DFT results

According to DFT-LDA, a two-dimensional crystal of HfSTe (parallel bilayer, S-on-S stacking) (remark: doubtful) has a work function of 4.89 eV.

According to PBE+D3(BJ), a two-dimensional crystal of PtClBr (two monolayers in the same orientation, bromine above chlorine) (remark: doubtful) has a work function of 5.20 eV.

At the PBE+D3(BJ) level, a two-dimensional crystal of HfSeTe (two monolayers in the same orientation, tellurium above hafnium) (remark: doubtful) shows a work function of 4.86 eV.

According to PBE+D3(BJ), a two-dimensional crystal of NbSe2 has a work function of 5.50 eV.

At the r2SCAN+rVV10 level, a two-dimensional crystal of C (2L, θ = 0°, C-over-hollow registry) (remark: doubtful) shows a work function of 4.32 eV.

At the PBE+D3(BJ) level, a sheet of Pt3Se4Te2 (two layers, turned 180°, Se over Te) (remark: doubtful) shows a work function of 5.18 eV.

According to PBE+D3(BJ), a two-dimensional crystal of Ce2TeI2 (two monolayers in the same orientation, iodine above tellurium) has a work function of 3.79 eV.

According to rev-vdW-DF2, a two-dimensional crystal of GeSb2S4 (two monolayers in the same orientation, sulfur above germanium) (remark: doubtful) has a work function of 6.19 eV.

At the rev-vdW-DF2 level, a two-dimensional crystal of CoTe2 (bilayer, one layer rotated by 180°, Te directly above Co) shows a work function of 5.06 eV.

According to PBE+D3(BJ), a two-dimensional crystal of SiTe2 has a work function of 4.71 eV.

According to r2SCAN+D3(BJ), a sheet of TiSe2 (two layers, parallel, Se over Se) (remark: doubtful) has a work function of 5.43 eV.

According to PBE+D3, a two-dimensional crystal of InAuSe2 (bilayer, 180° twist, Au on top of Au) (remark: doubtful) has a work function of 4.30 eV.